Computed values

r²SCAN+rVV10 predicts that one tungsten atom on free-standing monolayer 1H-MoSe2 with a vacancy of one molybdenum and all its six selenium neighbours (where it lands, in a periodic sheet of 74 atoms) has an E_HOMO − E_vac (atom side) of -5.37 eV and a lowest unoccupied eigenvalue aligned to the electrostatic vacuum potential on the atom's side of -4.71 eV.

r²SCAN+rVV10 gives one Ir atom adsorbed on 2% biaxially tensile-strained free-standing pristine monolayer 1H-WSe2 (where it lands, in a periodic sheet of 81 atoms) an E_HOMO − E_vac (atom side) of -4.97 eV and a lowest unoccupied eigenvalue aligned to the electrostatic vacuum potential on the atom's side of -4.57 eV.

r²SCAN+rVV10 predicts that Rh/1H-WS2 free-standing monolayer with one S2 double vacancy, both S atoms of a column removed (one Rh atom) (where it lands, in a periodic sheet of 79 atoms) has an E_HOMO − E_vac (atom side) of -5.47 eV and a lowest unoccupied eigenvalue aligned to the electrostatic vacuum potential on the atom's side of -4.79 eV.

HSE06+rVV10 on r²SCAN+rVV10 geometries predicts that one Re atom on a free-standing trigonal-prismatic (1H) WS2 monolayer missing one S atom from its upper face (where it lands from above, in a periodic sheet of 80 atoms) has an E_HOMO − E_vac (atom side) of -5.86 eV and a lowest unoccupied eigenvalue aligned to the electrostatic vacuum potential on the atom's side of -3.68 eV.

HSE06+rVV10 on r²SCAN+rVV10 geometries predicts that one Na atom adsorbed on 4% biaxially tensile-strained free-standing pristine monolayer 1H-MoS2 (where it lands, in a periodic sheet of 81 atoms) (remark: the spin state depends on the k-mesh) has an E_HOMO − E_vac (atom side) of -4.55 eV and a lowest unoccupied eigenvalue aligned to the electrostatic vacuum potential on the atom's side of -4.23 eV.

r²SCAN+rVV10 predicts that W adatom on free-standing 1L 1H-MoTe2 with one top-face Te atom exchanged for O (where it lands from above, in a periodic sheet of 63 atoms) has an E_HOMO − E_vac (atom side) of -4.80 eV and a lowest unoccupied eigenvalue aligned to the electrostatic vacuum potential on the atom's side of -4.15 eV.

HSE06+rVV10 on r²SCAN+rVV10 geometries predicts that single Ta atom on free-standing monolayer 1H-WSe2 with a single W vacancy (where it lands from above, in a periodic sheet of 80 atoms) (remark: the spin state depends on the k-mesh) has an E_HOMO − E_vac (atom side) of -5.55 eV and a lowest unoccupied eigenvalue aligned to the electrostatic vacuum potential on the atom's side of -5.27 eV.

HSE06+rVV10 on r²SCAN+rVV10 geometries gives single Cr atom on freestanding 1H-MoS2 monolayer with two adjacent S column vacancies (four S atoms missing) (where it lands, in a periodic sheet of 77 atoms) an E_HOMO − E_vac (atom side) of -5.91 eV and a lowest unoccupied eigenvalue aligned to the electrostatic vacuum potential on the atom's side of -4.73 eV.

HSE06+rVV10 on r²SCAN+rVV10 geometries predicts that isolated Ag atom on free-standing monolayer 1H-MoS2 with one Nb-for-Mo substitution (where it lands, in a periodic sheet of 81 atoms) has an E_HOMO − E_vac (atom side) of -5.95 eV and a lowest unoccupied eigenvalue aligned to the electrostatic vacuum potential on the atom's side of -3.86 eV.

HSE06+rVV10 on r²SCAN+rVV10 geometries predicts that one Fe atom on defect-free freestanding single-layer GaSe (where it lands, in a periodic sheet of 64 atoms) has an E_HOMO − E_vac (atom side) of -4.06 eV and a lowest unoccupied eigenvalue aligned to the electrostatic vacuum potential on the atom's side of -3.37 eV.

r²SCAN+rVV10 gives isolated Ni atom on free-standing monolayer 1H-MoS2 with one Nb-for-Mo substitution (where it lands, in a periodic sheet of 81 atoms) an E_HOMO − E_vac (atom side) of -5.68 eV and a lowest unoccupied eigenvalue aligned to the electrostatic vacuum potential on the atom's side of -5.07 eV.

r²SCAN+rVV10 predicts that one cobalt atom on an unsupported hexagonal BN monolayer with a 21.8° tilt boundary of five- and seven-membered rings, with B-B bonds (where it lands from above, in a periodic sheet of 96 atoms) (remark: the cell has a second, opposite boundary) has an E_HOMO − E_vac (atom side) of -4.02 eV and a lowest unoccupied eigenvalue aligned to the electrostatic vacuum potential on the atom's side of -2.64 eV.

HSE06+rVV10 on r²SCAN+rVV10 geometries gives one Au atom on free-standing monolayer 1H-WSe2 with two neighbouring Se vacancies in the upper face (where it lands from above, in a periodic sheet of 79 atoms) an E_HOMO − E_vac (atom side) of -4.78 eV and a lowest unoccupied eigenvalue aligned to the electrostatic vacuum potential on the atom's side of -4.06 eV.

r²SCAN+rVV10 gives single K atom on freestanding 1H-WS2 monolayer with two adjacent S column vacancies (four S atoms missing) (where it lands, in a periodic sheet of 77 atoms) an E_HOMO − E_vac (atom side) of -4.57 eV and a lowest unoccupied eigenvalue aligned to the electrostatic vacuum potential on the atom's side of -4.10 eV.

r²SCAN+rVV10 gives single Nb atom on freestanding 1H-MoSe2 monolayer with two adjacent Se column vacancies (four Se atoms missing) (where it lands, in a periodic sheet of 77 atoms) an E_HOMO − E_vac (atom side) of -5.10 eV and a lowest unoccupied eigenvalue aligned to the electrostatic vacuum potential on the atom's side of -4.76 eV.

HSE06+rVV10 on r²SCAN+rVV10 geometries predicts that lone W atom on a substrate-free pristine 1T-HfS2 single layer (where it lands, in a periodic sheet of 48 atoms) has an E_HOMO − E_vac (atom side) of -6.04 eV and a lowest unoccupied eigenvalue aligned to the electrostatic vacuum potential on the atom's side of -4.40 eV.

r²SCAN+rVV10 predicts that single Zn atom on freestanding pristine monolayer 1H-MoTe2 (where it lands, in a periodic sheet of 63 atoms) has an E_HOMO − E_vac (atom side) of -5.12 eV and a lowest unoccupied eigenvalue aligned to the electrostatic vacuum potential on the atom's side of -3.94 eV.

HSE06+rVV10 on r²SCAN+rVV10 geometries predicts that one tungsten atom on free-standing monolayer 1H-MoS2 with a vacancy of one molybdenum and all its six sulfur neighbours (where it lands, in a periodic sheet of 74 atoms) has an E_HOMO − E_vac (atom side) of -6.08 eV and a lowest unoccupied eigenvalue aligned to the electrostatic vacuum potential on the atom's side of -5.35 eV.

r²SCAN+rVV10 predicts that single Ta atom on freestanding pristine monolayer 1H-MoSe2 (where it lands, in a periodic sheet of 81 atoms) has an E_HOMO − E_vac (atom side) of -4.55 eV and a lowest unoccupied eigenvalue aligned to the electrostatic vacuum potential on the atom's side of -3.94 eV.

r²SCAN+rVV10 predicts that one Au atom on free-standing monolayer 1H-MoTe2 with O in place of one Te of the upper face (where it lands from above, in a periodic sheet of 63 atoms) has an E_HOMO − E_vac (atom side) of -4.92 eV and a lowest unoccupied eigenvalue aligned to the electrostatic vacuum potential on the atom's side of -4.41 eV.

r²SCAN+rVV10 gives one Al atom on a free-standing trigonal-prismatic (1H) MoSe2 monolayer missing one Se atom from its upper face (where it lands from above, in a periodic sheet of 80 atoms) an E_HOMO − E_vac (atom side) of -5.44 eV and a lowest unoccupied eigenvalue aligned to the electrostatic vacuum potential on the atom's side of -4.60 eV.

HSE06+rVV10 on r²SCAN+rVV10 geometries predicts that one Al atom on free-standing pristine monolayer 1H-WSe2, at 4% biaxial tension (where it lands, in a periodic sheet of 81 atoms) (remark: the spin state depends on the k-mesh) has an E_HOMO − E_vac (atom side) of -4.32 eV and a lowest unoccupied eigenvalue aligned to the electrostatic vacuum potential on the atom's side of -4.04 eV.

HSE06+rVV10 on r²SCAN+rVV10 geometries gives single Re atom on freestanding 1T-SnS2 monolayer with two S vacancies at nearest sites on opposite faces (where it lands, in a periodic sheet of 46 atoms) an E_HOMO − E_vac (atom side) of -6.27 eV and a lowest unoccupied eigenvalue aligned to the electrostatic vacuum potential on the atom's side of -5.04 eV.

HSE06+rVV10 on r²SCAN+rVV10 geometries predicts that single Cu atom on freestanding monolayer h-BN with a tetravacancy (one B and its three nearest neighbours missing) (where it lands, in a periodic sheet of 68 atoms) has an E_HOMO − E_vac (atom side) of -2.95 eV and a lowest unoccupied eigenvalue aligned to the electrostatic vacuum potential on the atom's side of -2.11 eV.

r²SCAN+rVV10 predicts that Cr/1H-WSe2 free-standing monolayer with one Se2 double vacancy, both Se atoms of a column removed (one Cr atom) (where it lands, in a periodic sheet of 79 atoms) has an E_HOMO − E_vac (atom side) of -4.60 eV and a lowest unoccupied eigenvalue aligned to the electrostatic vacuum potential on the atom's side of -3.89 eV.

HSE06+rVV10 on r²SCAN+rVV10 geometries predicts that single Ni atom on freestanding 1T-HfSe2 monolayer with two Se vacancies at nearest sites on opposite faces (where it lands, in a periodic sheet of 46 atoms) (remark: the spin state depends on the k-mesh) has an E_HOMO − E_vac (atom side) of -5.00 eV and a lowest unoccupied eigenvalue aligned to the electrostatic vacuum potential on the atom's side of -4.71 eV.

HSE06+rVV10 on r²SCAN+rVV10 geometries gives one Mn atom on unsupported monolayer h-BN with a hole formed by removing one N and its three neighbours, its 6 rim atoms replaced with O (where it lands, in a periodic sheet of 68 atoms) an E_HOMO − E_vac (atom side) of -3.92 eV and a lowest unoccupied eigenvalue aligned to the electrostatic vacuum potential on the atom's side of -1.32 eV.

r²SCAN+rVV10 gives lone Cr atom on a substrate-free pristine 1T-PtS2 single layer (where it lands, in a periodic sheet of 48 atoms) an E_HOMO − E_vac (atom side) of -4.92 eV and a lowest unoccupied eigenvalue aligned to the electrostatic vacuum potential on the atom's side of -4.29 eV.

r²SCAN+rVV10 predicts that one Ir atom on a free-standing trigonal-prismatic (1H) WS2 monolayer missing one S atom from its upper face (where it lands from above, in a periodic sheet of 80 atoms) has an E_HOMO − E_vac (atom side) of -5.48 eV and a lowest unoccupied eigenvalue aligned to the electrostatic vacuum potential on the atom's side of -4.95 eV.

HSE06+rVV10 on r²SCAN+rVV10 geometries gives single Au atom on freestanding pristine monolayer 1H-MoSe2 (where it lands, in a periodic sheet of 81 atoms) an E_HOMO − E_vac (atom side) of -5.14 eV and a lowest unoccupied eigenvalue aligned to the electrostatic vacuum potential on the atom's side of -4.35 eV.

HSE06+rVV10 on r²SCAN+rVV10 geometries gives one Li atom on defect-free freestanding single-layer InSe (where it lands, in a periodic sheet of 64 atoms) (remark: the spin state depends on the k-mesh) an E_HOMO − E_vac (atom side) of -3.95 eV and a lowest unoccupied eigenvalue aligned to the electrostatic vacuum potential on the atom's side of -3.81 eV.

HSE06+rVV10 on r²SCAN+rVV10 geometries predicts that one Mo atom on free-standing monolayer 1H-MoS2 with a 21.8° tilt boundary of pentagons and heptagons, with Mo-Mo bonds (where it lands, in a periodic sheet of 120 atoms) (remark: the cell has a second, opposite boundary) has an E_HOMO − E_vac (atom side) of -5.72 eV and a lowest unoccupied eigenvalue aligned to the electrostatic vacuum potential on the atom's side of -5.00 eV.